Calculated properties

According to B3LYP-D4/C-PCM with 12 explicit outer waters, C6H4N3⁻ in aqueous solution (singlet; ligand, in any protonation state: benzotriazole) has a mean count of donated hydrogen bonds to outer-sphere water of 0.0 and a ⟨n_HB⟩ accepted from outer-shell waters of 4.7. At the r2SCAN ΔSCF on r2SCAN+rVV10 geometries level, a C atom (bonded to 3 H and O) of intact adsorbed MeOH on buckled-dimer Si0.5Ge0.5(100)p(2×2) surface without adsorbates (coverage 0.82 per nm²) (remark: one random arrangement of the alloy; less sure, as electrons probably drifted into a level that the hole pulls down) shows an E_B(C 1s) (adsorbate-free surface E_vac = 0, calibrated to one experimental line) of 292.08 eV. At the DD-PBE0 on HSE06 geometries level, a vacancy of O in wurtzite ZnO (P63mc) (charge +1, spin 1/2, about C3v symmetry, nucleus: Zn with 3 O at 1.92 Å, 3.41 Å from the atom with the most spin) (remark: this charge is never the stable one; the isotropic part lacks core polarization) shows an isotropic part of the zinc-67 hyperfine coupling of 38.8 MHz and a ⁶⁷Zn dipolar hyperfine coupling T (A∥ = a_iso + 2T) of 4.71 MHz. At the ωB97M-V//r2SCAN+rVV10 level, the reaction Al* + F* + H2(g) → AlH* + HF(g) at a top Al atom (originally bonded to 2 O and 2 F) on a-Al2O3 with 7.2 F/nm² (1.11 nm² cell) (remark: not checked against measurements; one patch of a glass that a learned potential made; the surface is metastable, as it has a lower form) shows a reaction energy for uptake of the ligand of 1.70 eV. According to HSE06, an interstitial H atom next to Si incorporated on the Zr sublattice (H_i–Si_Zr) in monoclinic zirconium(IV) oxide (P21/c) (in its lowest form at each charge) (remark: not checked against measurements) has a minimum principal component of the elastic dipole tensor, charge state +1, Fermi level at the valence band maximum (positive for expansion) of -2.1 eV, a median eigenvalue of P_ij for q = +1 and E_F = E_v (positive = lattice expansion) of 6.0 eV and a maximum eigenvalue of the elastic dipole tensor P_ij for q = +1 and E_F = E_VBM (positive = expansive) of 14.0 eV. According to r2SCAN+rVV10 with PBEsol's Born charges and ε∞, rock-salt MgO with 2 Be for Mg in 16 formula units (lowest arrangement found, stress-free, space group Cc, pseudocubic axes a ≤ b ≤ c, single domain at 0 K and fixed strain) (remark: this method missed its lab check; r2SCAN+rVV10 misses the rise in permittivity seen in real (Be,Mg)O films) has a minimum eigenvalue of the total (electronic + ionic) dielectric tensor of 9.22, a middle principal value of the diagonalised static permittivity tensor of 9.72 and a static dielectric constant ε_s (largest principal component) of 9.87. According to rev-vdW-DF2//r2SCAN+rVV10, the reaction O-H* + MoCl5 → O-MoCl4* + HCl at a full inhibitor layer of bis(dimethylamino)dimethylsilane (bound by SiMe2(NMe2)2 + H* → SiC4H12N* + C2H7N; 1.7 per nm²) on amorphous HfO2 with 6.7×10¹⁴ OH/cm² (1.19 nm² cell) (remark: not checked against measurements; includes a rearrangement of the surface; one patch of a glass that a learned potential made) has a reaction energy between isolated reactants and isolated products of 0.13 eV. According to PBEsol on r2SCAN geometries, substitutional Ir on the Ni site in amorphous Ni55W45 (mean over sites) (remark: not checked against measurements; a learned potential made the glass; sites were chosen for an easy hop of the host's atom) has a binding energy of the solute–V_Ni pair at neighbouring sites (positive = bound) of 0.06 eV and a migration energy for exchange with a neighbouring Ni vacancy of 0.91 eV. According to LAK on r2SCAN geometries, an In atom (bonded to 6 O at 2.10 to 2.57 Å) in amorphous phase of InGaZnO4 (270 K/ps quench) (defect-free, quenched sample 6) (remark: such values missed their lab check, which had only other elements; a learned potential made the glass) has a nuclear quadrupole interaction constant C_Q(¹¹⁵In) of 151 MHz. At the DD-r2SCAN level, an interstitial H atom next to a vacancy (H_i–Vac_Si) in diamond cubic elemental silicon (in its lowest form at each charge) (remark: the spin is unsure) shows a ΔV_rel (q = -1, E_F = E_V) of -7.1 Å3, an Ω_rel for q = -1 with E_F at the conduction-band minimum of -4.3 Å3, a dE_f/dε_∥ ((001) biaxial strain, tension positive, charge state -1, E_F = E_VBM) of 55 meV/%, a strain derivative of the defect formation energy for uniaxial stress along [110] (tensile strain positive), charge state -1, E_F at the VBM, minimum over defect orientations of -2 meV/% and a maximum strain derivative of the defect formation energy over orientations, uniaxial tension along [110], charge state -1, Fermi level at the VBM of 54 meV/%. At the RPBE//r2SCAN+rVV10 level, the reaction iPrOH → C3H7O* + H* (by C-H scission; iPrOH = isopropanol) on bare (110) face of molybdenum (1.12 nm² cell) (remark: not checked against measurements) shows an energy of the adsorbed products relative to the separated reactants, with surface annealing of -0.28 eV. According to r2SCAN+rVV10, single Si vacancy in a freestanding WSi2N4 monolayer (remark: a shallow level, mostly set by the cell's size; depends on the cell's size; such values missed their lab check) has an acceptor level (0/-) above E_v of 0.11 eV, an acceptor level (0/-) below E_c of 2.13 eV and an ε(0/-1) − E_vac of -5.11 eV.